First-principles data

According to r²SCAN, Na3CdIn2O6 (C2/m) has a shortest In–O distance of 2.17 Å, a shortest Cd–O distance of 2.24 Å and a shortest Na–O distance of 2.36 Å. At the r2SCAN+U level, Ag2Cu2F7 (C2/m) shows a formation energy of -1.60 eV atom⁻¹. According to r2SCAN shifted to the HSE06 gap with spin–orbit coupling, C10H10Cl4I2N2O2U (C2/m) has a direct absorption onset at α = 1 μm⁻¹ of 3.50 eV, a theoretical absorption onset energy minus bandgap of 0.14 eV, a direct absorption onset at α = 10 μm⁻¹ of 4.36 eV, a 589 nm absorption coefficient due to k-conserving transitions of 0.00 per μm and an ideal solar conversion efficiency of a 0.5 micron thick PV cell without phonon-assisted absorption of 1.0 %. According to r2SCAN+rVV10, Fr2NaAmCl6 (Fm-3m) has a saturation magnetisation μ_0M_s of 0.22 T.